Computed values

Task: estimate the r²SCAN+U result for monoclinic Rb3Cu2HgF9 [C2].
Answer: mean Bader charge (Rb) 0.91 e, mean Bader charge (Cu) 1.43 e, mean Bader charge (Hg) 1.31 e and mean Bader charge (F) -0.77 e

Q: What does DFT-r2SCAN give for FeSi-type ReSi?
A: The interband ε2 (3 eV) is 13 and the interband ε2 (5 eV) is 11.

Task: estimate the DFT-r2SCAN result for rhombohedral Y3Cu8Zn [R3m].
Answer: plasma frequency 3.34 eV, rms Fermi velocity 3.26 ×10⁵ m/s, resistivity times mean free path 15.6 ×10⁻¹⁶ Ω m², lowest plasma frequency 3.30 eV, highest plasma frequency 3.37 eV and resistivity times mean free path along best axis 14.8 ×10⁻¹⁶ Ω m²

Q: What does r²SCAN+rVV10 give for Pb6LaO7Cl [C2/m]?
A: The quadrupole coupling size (Cl) is 1.00 MHz and the highest NQR line (Cl) is 0.555 MHz.

Q: What does r²SCAN+U shifted to the HSE06 gap give for Sr2Fe(BO3)2 [C2/m]?
A: The refractive index at 589 nm (at 13° from c) is 1.76, the refractive index at 589 nm (at 17° from a) is 1.83 and the refractive index at 589 nm (at 6° from b) is 1.83.

Task: estimate the r²SCAN+U result for monoclinic CuCrW2O8 [C2/c].
Answer: bulk over shear modulus 2.44, longitudinal sound speed 5.79 km/s, transverse sound speed 2.98 km/s, mean sound speed 3.34 km/s, Debye temperature 450 K and minimum lattice thermal conductivity 1.3 W/(m K)

Task: estimate the DFT-r2SCAN result for BaNi2Rh [R3m].
Answer: formation energy -0.05 eV per atom

Task: estimate the DFT-r2SCAN result for monoclinic NbON [P21/m].
Answer: electrons per atom (filled shells, Nb 4d) 2.6, band centre from the valence band top (filled shells, Nb 4d) -3.97 eV, electrons per atom (filled shells, O 2p) 4.8, band centre from the valence band top (filled shells, O 2p) -3.44 eV, electrons per atom (filled shells, N 2p) 4.1 and band centre from the valence band top (filled shells, N 2p) -2.48 eV

Q: What does r²SCAN+U give for monoclinic Co3(P2O7)2 [P21/c]?
A: The elastic constant (C11) is 120 GPa, the elastic constant (C12) is 34.4 GPa, the elastic constant (C13) is 41.1 GPa, the elastic constant (C22) is 107 GPa, the elastic constant (C23) is 34.9 GPa and the elastic constant (C33) is 175 GPa.

Task: estimate the DFT-r2SCAN result for La3CuIn3Ge2 [P-62m].
Answer: states at the Fermi level 0.57 per eV per atom

Q: What does r²SCAN+U give for monoclinic BaFe(AsO4)2 [C2/m]?
A: The Curie Weiss temperature is -47 K.

Task: estimate the DFT-r2SCAN result for monoclinic Li2Sr4Al2Ta2ON8 [P21/c].
Answer: quadrupole coupling size (Al) 3.12 MHz, highest NQR line (Al) 0.892 MHz, field gradient Vzz (Ta) 13.4 ×10²¹ V/m², field gradient's asymmetry (Ta) 0.68, quadrupole coupling size (Ta) 1024 MHz and highest NQR line (Ta) 209 MHz